Simulation summary

formula; symmetry; case; method; remark; surface energy [J/m2]
tetragonal AuFeZn(101) slab; P4/nmm; 11.3 Å thick film; SevenNet-l3i5 (machine-learned potential); -; 1.2
tetragonal MoSbTi2(110) slab; P4/mmm; 7.2 Å thick film; HSE; doubtful: it includes the strain energy of another functional's geometry; 1.5
Zr2Ti2CrN5; I4mm; (110) surface, 4.4 Å film; r²SCAN; not the ground state; 1.4
IrNi4; I4/m; (110) surface, 11.9 Å film; r²SCAN; doubtful: it includes the strain energy of another functional's geometry; 2.5
GaAl4PAs4; Imm2; (100) surface, 8.0 Å film; LDA; doubtful: it includes the strain energy of another functional's geometry; 0.9
tetragonal Hf5Ru4V(110) slab; P4/mmm; 9.1 Å thick film; r²SCAN; doubtful; 2.2
tetragonal As2NiSrTi(100) slab; I-4m2; 3.9 Å thick film; HSE; doubtful: it includes the strain energy of another functional's geometry; 1.0
D024 ZrPd3; P63/mmc; (0001) surface, 20.7 Å film; vdW-DF3-opt1; doubtful: it includes the strain energy of another functional's geometry; 2.0
Sc3Ir2Co; P-3m1; (10-10) surface, 11.6 Å film; GGA-PBEsol; -; 2.2
rhombohedral CuIn4Pd2(10-11) slab; R-3m; 3.6 Å thick film; r²SCAN; -; 0.8
cubic MgRhRuZr(110) slab; F-43m; 6.7 Å thick film; r2SCAN+D3(BJ)-ATM; doubtful: it includes the strain energy of another functional's geometry; 2.2
trigonal C4HfSiZr2(11-20) slab; P3m1; 5.2 Å thick film; vdW-DF2; doubtful: it includes the strain energy of another functional's geometry; 1.5
hexagonal Ge2Pd6S(10-10) slab; P-62m; 17.9 Å thick film; r²SCAN; -; 1.3
orthorhombic CMo2(010) slab; Pnnm; 10.4 Å thick film; HISS; doubtful: it includes the strain energy of another functional's geometry; 3.4
trigonal BiLa3Se2(10-10) slab; P-3m1; 11.4 Å thick film; LDA; doubtful: it includes the strain energy of another functional's geometry; 1.1
tetragonal CaGa2In2(100) slab; I4/mmm; 6.8 Å thick film; HSE; doubtful: it includes the strain energy of another functional's geometry; 0.6
hexagonal AsSe3Ti3(0001) slab; P63/m; 8.8 Å thick film; HSE; doubtful: it includes the strain energy of another functional's geometry; 0.9
rhombohedral Au3Ca4Rh(10-10) slab; R-3m; 4.3 Å thick film; HSE; doubtful: it includes the strain energy of another functional's geometry; 0.7
trigonal Co3Si2(10-10) slab; P-3m1; 9.7 Å thick film; LDA; doubtful: it includes the strain energy of another functional's geometry; 3.6
tetragonal FeLaP2Ru(100) slab; I-4m2; 3.9 Å thick film; HSE; doubtful: it includes the strain energy of another functional's geometry; 1.2
orthorhombic Br5Fr4Rb(001) slab; Immm; 12.8 Å thick film; r²SCAN; -; 0.2
Zr2AuB2; Cmmm; (110) surface, 12.2 Å film; optB88-vdW; doubtful: it includes the strain energy of another functional's geometry; 2.6
Ca4PdIn; C2/c; (001) surface, 8.4 Å film; r2SCAN+SOC; doubtful: it includes the strain energy of another functional's geometry; 0.7
CrMn2Ni; Fm-3m; (110) surface, 8.0 Å film; r²SCAN; -; 1.8
monoclinic ordered AlP0.4As0.6(100) slab; C2; 4.4 Å thick film; BEEF-vdW; doubtful: it includes the strain energy of another functional's geometry; 1.5
orthorhombic Ba5Ca(010) slab; Amm2; 4.3 Å thick film; LDA; doubtful: the cells may differ in a second way, such as a distortion that only some of them made, so their differences needn't come from the stated change; 0.7
hexagonal BaGa(11-20) slab; P63/mmc; 14.0 Å thick film; GGA-PBEsol; -; 0.6
tetragonal ordered PbS0.5Se0.5(110) slab; I41/amd; 8.5 Å thick film; HSE; -; 0.2
Zr3MoAl2N2; P3m1; (11-20) surface, 4.8 Å film; GGA-PBEsol; -; 2.0
rhombohedral CoCuSn6(10-10) slab; R-3; 3.5 Å thick film; PET-OMat-S (machine-learned potential); -; 0.5
orthorhombic Cd2HgS3(100) slab; Cmc21; 12.4 Å thick film; PET-OMAD-S (machine-learned potential); -; 0.4
tetragonal AgAl4Cu2(100) slab; I4mm; 6.9 Å thick film; HSEsol; doubtful: it includes the strain energy of another functional's geometry; 1.2